DFT results

[r²SCAN+rVV10] phosphosilicate glass (PSG) with P:Si = 1:8 (Si32P4O74 model), reaction Si-O + HBr → Si-Br + H-O of one molecule with one Si-O bond, unreacted molecule beside one Si–O bond (1.63 Å, chosen for a low saddle-point energy), Si under attack 4-fold coordinated by O, leaving O 2-fold by Si at 126° to the bond (remark: the glass is a bond-switching model): Bader atomic charge Q of the attacked silicon centre = 3.27 e, AIM charge on the departing oxygen atom = -1.63 e, QTAIM charge of the molecule's Br atom = -0.25 e, transferred-H Bader charge = 0.26 e
[hybrid DFT (HSE06)] hexagonal La2O3 (P-3m1, No. 164), Er_La (remark: r2SCAN misplaces the host's 4f levels; the carriers may be the host's own; a charge may not be stable; the host's gap may be too narrow): ε(2+/0) − Ev = 0.97 eV, Ec − ε(2+/0) = 4.30 eV
[rev-vdW-DF2//r²SCAN+rVV10] OH-terminated disordered RuO2 layer on Ru(0001) at 3.8 OH/nm², modelling native ruthenium oxide, full inhibitor layer of (dimethylamino)trimethylsilane (bound by SiMe3(NMe2) + H* → SiC3H9* + C2H7N), 1.57 nm² supercell, coverage of 2.5 molecules/nm² (remark: r2SCAN+rVV10 missed its lab check on layers' densities and losses; its electronic state is in doubt; one patch of a glass that a learned potential made): average energy change of the reaction per molecule = -0.81 eV, reaction energy of putting back the most weakly held molecule = -0.47 eV
[LAK on r²SCAN geometries] amorphous gallium-zinc oxide (1:5 Ga:Zn), Zn atom (neighbours O at 1.89, 1.97 and 2.04 Å; nearest metal Ga at 2.61 Å; 2.54 Å from the defect) at an O vacancy holding one H (charge 0; as H on metal; the missing O was bonded to 2 Ga and 1 Zn; nearest metals Ga at 1.9 Å, Ga at 2.0 Å, Ga at 2.5 Å, Zn at 2.5 Å and Zn at 3.1 Å) (remark: not checked against measurements; a learned potential made the glass; the isotropic part lacks core polarization; this form is never the stable one in HSE06): isotropic ⁶⁷Zn hyperfine coupling constant = 97.0 MHz, smallest-magnitude principal component of the zinc-67 hyperfine interaction = 84.0 MHz, ⁶⁷Zn hyperfine principal value (intermediate in magnitude) = 97.0 MHz, largest-magnitude principal value of the ⁶⁷Zn hyperfine tensor = 109 MHz
[PBE0-D3(BJ)/SMD//B3LYP-D4] aqueous-phase reaction between HOCl and Si(OH)3(SiH3) forming HCl and Si(OH)3(OSiH3), pure water as a continuum only, non-dissociated solutes at 1 mol/L (remark: checked against only a few measurements): Gibbs free energy change for the reaction at 25 °C = -437.6 kJ/mol
[rev-vdW-DF2] clean Cu(111), ordered monolayer of the alcohol C18H38O (R-OH → RO* + ½ H2, R = octadecyl) (remark: this kind of calculation missed its lab check): grafting density σ with minimum energy per molecule (σ = 3.64, 4.55 or 5.21) = 4.55 molecules/nm²
[RPBE] Al (Fm-3m), interstitial O (remark: not checked against measurements): formation energy relative to the most stable O site = 0.00 eV
[harmonic transition-state theory on rev-vdW-DF2] dissociation of adsorbed CH2CH into CH2C* and H* on Al-terminated θ-CuAl2(001) (remark: this method missed its lab check on barriers): 200 °C forward rate constant, log10(k/s⁻¹) = 1.8, 300 °C forward rate constant, log10(k/s⁻¹) = 3.8, 400 °C forward rate constant, log10(k/s⁻¹) = 5.3, log10 of the reverse reaction rate per site in s⁻¹ at unit coverages and 300 °C = 9.9
[ωB97X-D3(BJ)] gaseous Hf(OtBu)4, name: tetrakis(tert-butoxo)hafnium: zero point energy (ZPE) = 13.721 eV
[DFT (LDA)] Ruddlesden-Popper Ca3Ti2O7, (001) film at -2% biaxial strain, space group Cmc21 (remark: not checked against measurements): strain energy relative to the unstrained cell = 85.0 meV per formula unit, ⟨σ∥⟩ (tension positive) = -4.6 GPa
[DD-r²SCAN] InGaZnO4 (P2/m, No. 10), V_O-Ga_Zn associate, cation-ordered model, O sublattice site surrounded by 3 In + 1 Zn at 2.12 Å on average, spin moment 1 μB at charge +2 and 0 μB at charge +1, higher-energy local minimum at charge +1 (remark: one charge is never the lowest (negative U); the pair isn't bound at some charges): configuration-coordinate difference ΔQ between the q = +2 and q = +1 equilibrium geometries = 7.75 amu^½ Å, max. atomic displacement, +2/+1 = 0.85 Å
[hybrid DFT (HSE06)] monoclinic HfO2, P_O, charge +2, spin 1/2, on the O site with 3 Hf at a mean 2.08 Å, about C1 symmetry, nucleus: O with 4 Hf at 2.12 to 2.28 Å, 2.77 Å from the atom with the most spin (remark: this charge is never the stable one): a_iso(¹⁷O) = -17.8 MHz, ¹⁷O anisotropic HFCC A_aniso (A∥ = A_iso + 2A_aniso) = -5.65 MHz, ¹⁷O quadrupole coupling constant = 0.62 MHz, electric field gradient asymmetry parameter = 0.61, ∫(ρ↑ − ρ↓) dV over the atom's Voronoi cell = 0.042 electrons, s-orbital spin population in the atom's PAW sphere = 0.002 electrons
[DFT-PBEsol] Ir (Fm-3m, No. 225), C atoms dispersed at random in the lattice interstices, N_defects/N_sites = 12.0/100: shortest C–C distance = 2.57 Å, smallest separation between any carbon atom and its nearest iridium neighbour = 1.92 Å, shortest Ir–Ir distance = 2.55 Å
[DFT (r2SCAN)] amorphous In-Ga-Zn oxide (In:Ga:Zn = 3:1:2), O atom (bonded to 2 In and 1 Zn; to 3 In and 1 Zn without the defect; 2.60 Å from the defect) at an O vacancy holding one H (charge +1; as H on metal; the missing O was bonded to 2 In and 1 Ga; nearest metals Ga at 1.8 Å, In at 2.2 Å, In at 2.4 Å, Ga at 3.4 Å and Zn at 3.5 Å) (remark: not checked against measurements; a learned potential made the glass; without the cell's charged background, about 0.2 eV higher per unit of positive charge; with the core hole its sign may differ): O 1s binding energy shift without final-state effects, relative to the O average in the defect-free film = -0.78 eV, defect-induced initial-state shift in the O 1s binding energy of the same atom = -0.07 eV
[ωB97M-V without VV10//ωB97X-D3(BJ)] gaseous MoH2Cl3, name: trichlorodihydridomolybdenum (remark: not checked against measurements): mean static electronic polarizability ⟨α⟩ = 13.1 Å3
[harmonic transition-state theory on rev-vdW-DF2] decomposition of chemisorbed or physisorbed Ir(CH2CHCH2) to surface-bound Ir(CH2CHCH) and H on Al/Ir-terminated IrAl(110) (remark: this method missed its lab check on barriers): 200 °C forward rate constant, log10(k/s⁻¹) = 6.0, 300 °C forward rate constant, log10(k/s⁻¹) = 7.1, 400 °C forward rate constant, log10(k/s⁻¹) = 7.9, log10 of the reverse reaction rate per site in s⁻¹ at unit coverages and 300 °C = 5.2